formula	space group	functional	result
CeAs<sub>2</sub>O<sub>6</sub>F<sub>2</sub>	P-3m1	HSE06	calculated energy gap 3.56 eV
Zr3Mn8Si	Cm	r2SCAN	worst-axis ρ<sub>0λ</sub> 81.2 ×10⁻¹⁶ Ω m²